Computed values

crystal, case, theory, remark, result
Cl-for-O substitution in amorphous Ga-Zn oxide with 1 Ga to every 1 Zn, "at an O site originally bonded to Ga at 1.83 Å, Ga at 1.84 Å, Zn at 1.98 Å, Fermi level at the conduction band minimum, against ½Cl2 and ½O2", HSE06 (relaxed in HSE06), a learned potential made the glass; not checked against measurements; one site in one model, formation energy of the defect in the +1 charge state 3.03 eV
the gas-phase dissociative electron attachment e⁻ + BiI3 → BiI2⁻ + I, -, CCSD(T)//ωB97X-D3(BJ), not checked against measurements, thermochemical threshold at 0 K -0.77 eV
zinc-blende SiGe, "point defect Si(i), an ordered alloy, net spin 1 μB at charge +1 and 0 μB at charge 0", DFT (r2SCAN), "one charge is never the lowest (negative U); one vibration describes it poorly; the carrier changes its orbital on the way; one charge would lose its carrier to a band; such barriers missed their lab check, and real ones can be far lower", classical hole capture barrier at charge 0 from the configuration coordinate diagram 0.12 eV
gaseous BCl(AsH3), name: (arsine)chloroboron, binary-encounter-Bethe (BEB) theory on Hartree-Fock orbitals with an ωB97M-V threshold, not checked against measurements, total electron-impact ionization cross section Q_ion(10 eV) 0.164 Å²; total electron-impact ionization cross section Q_ion(12 eV) 0.739 Å²; total electron-impact ionization cross section Q_ion(15 eV) 2.08 Å²; total electron-impact ionization cross section Q_ion(20 eV) 4.74 Å²; total electron-impact ionization cross section Q_ion(30 eV) 8.05 Å²; total electron-impact ionization cross section Q_ion(50 eV) 10.2 Å²
pristine TiN(100), "reaction Hf(NMe2)4 → C8H23HfN4* + H* (by C-H scission, with the H going to the surface's N; Hf(NMe2)4 = tetrakis(dimethylamido)hafnium), 1.16 nm² cell", r²SCAN+rVV10, crowded by its periodic images, H–N separation at the saddle point for the bond that forms 1.18 angstrom; C–H separation at the saddle point for the bond that breaks 1.47 angstrom; lower bound on the magnitude of the imaginary vibrational frequency at the transition state 731 cm⁻¹
"aqueous conversion of [In(C7H5O3)(OH)(H2O)4]⁺ (octahedral, singlet, ligand bound by 1 carboxyl O, protonated at phenolic O) to [In(C7H5O3)(OH)(H2O)5]⁺ (pentagonal bipyramidal, singlet, ligand bound by 1 carboxyl O, protonated at phenolic O)", "balanced by liquid water; ligand, in any protonation state: salicylate", ωB97M-V/SMD//B3LYP-D4 with 12 explicit outer waters and a learned potential's vibrations, not checked against measurements; unsure by about 10 kJ/mol, ΔG⦵ at 25 °C 32.0 kJ/mol
adsorbate-free Ge(001)-(2×1), "reaction N (adatom) + Ge (top layer) → N (top layer) + Ge (adatom) (an adatom's exchange into the top layer), 2.56 nm² cell", transition-state theory on HSE06-D3(BJ)//r²SCAN+rVV10, not checked against measurements, common logarithm of the rate constant in s⁻¹ for going from an intermediate over the barrier at 300 °C 8.4; common logarithm of the rate constant in s⁻¹ for going from an intermediate over the barrier at 400 °C 9.0; common logarithm of the rate constant in s⁻¹ for going from an intermediate over the barrier at 500 °C 9.5
gas-phase dissociative electron attachment e⁻ + SiF3(OSiMe3) → SiF2(OSiMe3)⁻ + F, -, PBE0-D3(BJ)//ωB97X-D3(BJ), not checked against measurements, thermochemical threshold at 0 K 4.86 eV
"surface reaction Ta(CH3)Cl4_ads → TaCl4_ads + CH3_ads on Al3Ta(110), Al termination", -, rev-vdW-DF2, this method missed its lab check, "intrinsic activation energy of the surface step, from the adsorbed reactant 0.38 eV"
non-polar orthorhombic (Pbcn) Hf0.75Zr0.25O2 with uncompensated vacancies on 1.56% of the O sites, "stress-free, one quasi-random Hf24Zr8O63 cell", r²SCAN+rVV10, -, effective coordination number around Hf 5.8; average bond length of Hf 2.080 angstrom; effective coordination number around Zr 5.4; average bond length of Zr 2.097 angstrom; effective coordination number around O 2.9; average bond length of O 2.084 angstrom
"Ca/O co-substituted wurtzite Al0.75Sc0.25N (4.17% of cation sites Ca, 4.17% of anion sites O)", "stress-free, one quasi-random Al34Sc12Ca2N46O2 cell, single domain", r²SCAN+rVV10, -, clamped-ion term e33^(0) -0.48 C/m2; internal-strain term of e33 2.70 C/m2; frozen-ion elastic constant C33 371 GPa
gaseous TaCl2(OH)⁻, "doublet, anion of: dichloro(hydroxo)tantalum", ωB97M-V//ωB97X-D3(BJ), -, ΔE_el(doublet → quartet) 0.26 eV